Simulation summary

* thermal ALD of Rh on Rh(111) from Rh(acetylacetonate)(CO)2, followed by (CH3)3CNH2, doses: 10 Pa for 2 s then 100 Pa for 10 s, with 5 s purges, acac: acetylacetonate: a mean-field microkinetic model on optB88-vdW//rev-vdW-DF2 (worse than guessing on published processes) (remark: this model missed its lab check; the model has no sink for the precursor's carbon, so any that stays limits growth; no growth of Rh, with solid C favoured; that may be false, as this functional puts deposition too far uphill; not yet steady) net growth per cycle of rhodium at a deposition temperature of 100 °C 0.010 atoms/nm²